Calculated properties

Crystal	Space group	Method	Formation energy [eV per atom]
GaAlS3	R-3	GGA-PBEsol	-0.85